vacant O site in amorphous In–Ga–Zn oxide (In:Ga:Zn = 1:3:2), 168-atom sample no. 6 by HISS + transition-state theory with r²SCAN prefactors (remark: a learned potential made the glass; not checked against measurements) → log₁₀(D / cm² s⁻¹) at 100 °C for E_F = E_CBM, including trapping at q = 0 -38.7, log₁₀(D / cm² s⁻¹) at 200 °C for E_F = E_CBM, including trapping at q = 0 -31.0, log₁₀(D / cm² s⁻¹) at 300 °C for E_F = E_CBM, including trapping at q = 0 -25.9, log₁₀(D / cm² s⁻¹) at 400 °C for E_F = E_CBM, including trapping at q = 0 -22.3
the aqueous equilibrium [Fe(NH3)(H2O)5]²⁺ + NH3 ⇌ [Fe(NH3)2(H2O)4]²⁺ + H2O by PBE0-D3(BJ)/SMD//B3LYP-D4 with 12 explicit outer waters (remark: the same calculation in ωB97M-V/SMD missed its lab check; the method's mean absolute error on like measurements is 2.2 log units) → log10 K_assoc at T = 25 °C 2.3
amorphous phase of In-Ga-Zn-O with 1:4:1 cation stoichiometry, Zn atom (bonded to 4 O; 2.50 Å from the defect) at an O vacancy holding one H (charge -1; as H on metal; the missing O was bonded to 1 In and 2 Ga; nearest metals Ga at 1.4 Å, In at 1.9 Å, Ga at 2.1 Å, In at 3.4 Å and Ga at 3.5 Å) by DFT-r2SCAN (remark: such values missed their lab check; a learned potential made the glass; metals trap two of the electrons, and in HSE06 such forms are almost never as stable as charge +1) → C_Q(⁶⁷Zn) -26.6 MHz, asymmetry parameter η of the electric field gradient tensor 0.88
bare W(110), reaction [C4H4N]* + Mo(CO)6 → [C4H4N]Mo(CO)5* + CO at a full inhibitor layer of pyrrole (bound by pyrrole → C4H4N* + ½ H2; 4.7 per nm²), less one molecule per cell,, 1.48 nm² cell, gas at 10 Pa by transition-state theory on rev-vdW-DF2//r²SCAN+rVV10 (remark: not checked against measurements; from a constrained structure, not a true saddle; the final products' energy is unknown; with estimated vibrations) → log10 of the net rate per site in s⁻¹ at 150 °C, ignoring competing reactions -35.0, log10 of the net rate per site in s⁻¹ at 250 °C, ignoring competing reactions -28.8, log10 of the net rate per site in s⁻¹ at 350 °C, ignoring competing reactions -24.6
amorphous InGaZnO4, O atom (bonded to 1 Ga and 2 Zn; 3.00 Å from the defect) at an O vacancy holding one H (charge +1; as H on metal; the missing O was bonded to 1 In, 1 Ga and 1 Zn; nearest metals Ga at 1.8 Å, Zn at 2.1 Å, In at 2.4 Å, Zn at 3.0 Å and Ga at 3.5 Å) by HSE06 on r²SCAN geometries (remark: such values missed their lab check; a learned potential made the glass; includes a lasting rearrangement of the glass) → ¹⁷O QCC (C_Q) 4.86 MHz
gaseous StBu, name: tert-butanethiyl radical by ωB97M-V//ωB97X-D3(BJ) → S(3p) character of the attached electron's orbital at the anion's equilibrium geometry 93 %, rms radius of the added electron's orbital at the anion equilibrium geometry 1.5 Å
the aqueous cleavage of the Si-O bond of Si(OSiH3)2F-OSiH3 (a cluster model of SiO2) by water, 3 further explicit waters, in pure water, associative path by LC-ωPBE-D3(BJ)/SMD//B3LYP-D4 (remark: this method missed its lab check; the change with temperature is unreliable) → base-10 logarithm of the per-bond Eyring rate (s⁻¹) in neat water at 80 °C 2.1, base-10 logarithm of the per-bond Eyring rate (s⁻¹) in neat water at 160 °C 2.2
HfF⁺ + H + 2e⁻ channel in electron ionization of gaseous HfHF by CCSD(T)//ωB97X-D3(BJ) (remark: not checked against measurements) → thermodynamic energy threshold E_thr at 0 K 9.85 eV
a 3-atom Cu cluster on α-cristobalite SiO2(101) with 4.9 Cl per nm², lowest flat-lying form by r²SCAN+rVV10 (remark: the flat form may be barely stable, or a saddle) → minimum Cu–Cu distance within the cluster 2.27 Å, nearest-neighbour distance to surface Cl 2.42 Å, Bader net charge on the supported cluster (positive = electron-deficient) 0.05 e, Σm_Hirshfeld over the cluster atoms (spin only) 0.9 μB, E_adh, frozen free-cluster reference (positive = bound) 1.01 eV
non-crystalline Al₂O₃ with 7.2 surface OH groups per square nanometer, reaction MoOF4 → MoOF3* + F* at a full inhibitor layer of acetylacetone (enol) (bound by Hacac + OH* → C5H7O2* + H2O; 3.6 per nm²), less one molecule per cell,, 1.11 nm² cell, gas at 10 Pa by transition-state theory on r²SCAN+rVV10 (remark: not checked against measurements; from a constrained structure, not a true saddle; in the adsorbed product the ligand only bridges to the surface; one patch of a glass that a learned potential made; the product can fall back, so it assumes a further step that takes 1 s; the slab has a lower form; the true top may be higher; with estimated vibrations) → log10 of the net rate per site in s⁻¹ at 250 °C, ignoring competing reactions 1.5, log10 of the net rate per site in s⁻¹ at 400 °C, ignoring competing reactions -1.9, log10 of the net rate per site in s⁻¹ at 550 °C, ignoring competing reactions -4.2
O vacancy near the a-HfO₂/monolayer-MoS₂ interface, 1.1 Å into the amorphous HfO2 from interface 1, at a site bonded to 2 Hf by r²SCAN+rVV10 (remark: one site in one model; shallow levels aren't counted; the defect moves or rebonds away from this site; a lower structure may be missing) → stable charge state across the band gap of monolayer MoS₂ 2 e
monoclinic HfO2(001) on amorphous SiO2, mean line of the regular O atoms inside the amorphous SiO2 in a stack by r²SCAN ΔSCF on HSE06 geometries (remark: one small model of the interface; includes this model's interface dipole) → ΔBE of O 1s (reference: mean line inside monoclinic HfO₂) 1.88 eV